intermediate in the aqueous oxidation of the Si-Si bond of SiF2-Si on an edge of a ten-atom cage cut from silicon and capped with H, as on a (100) face (a cluster model of silicon) by H2O2 with HCl, 3 further explicit waters, etchant at 1 mol/L, its parts already together, multistep oxidation; at this point: adduct by B3LYP-D4/C-PCM → Si–Si distance to the leaving group 2.370 Å, length of the new Si-O bond 1.884 Å, ∠(new ligand–central atom–leaving group) 85 deg